Simulation summary

## near-interface N vacancy in SiO2/Si3N4, 3-coordinated site (all Si) in amorphous Si3N4, 0.7 Å away from interface 1
HSE06 hybrid DFT results
remark: one site in one model; a metastable level; this method missed its lab check
thermodynamic transition level ε(0/-1) relative to the valence band maximum of amorphous Si3N4: 2.78 eV
(0/-1) charge transition level below the CBM of amorphous Si3N4: 1.67 eV
thermodynamic transition level ε(0/-1) relative to the valence band maximum of amorphous SiO2: 5.20 eV
(0/-1) charge transition level below the CBM of amorphous SiO2: 2.28 eV

## near-interfacial nitrogen vacancy in the Si3N4/Si(001) system, site with 3 bonded Si neighbours, 0.1 Å into Si from interface 1
HSE06 hybrid DFT results
remark: one site in one model; this method missed its lab check
thermodynamic transition level ε(0/-1) relative to the valence band maximum of amorphous Si3N4: 2.31 eV
(0/-1) charge transition level below the CBM of amorphous Si3N4: 2.13 eV

## N(Si)2(Ga) dangling-bond defect near the interfaces of Si3N4 with the polar faces of GaN, depth 1.1 Å in a-Si3N4 from interface 1 with the Ga face (0001) of GaN
HSE06 hybrid DFT results
remark: one site in one model; this method missed its lab check
thermodynamic transition level ε(0/-1) relative to the valence band maximum of amorphous Si3N4: 1.05 eV
(0/-1) charge transition level below the CBM of amorphous Si3N4: 3.39 eV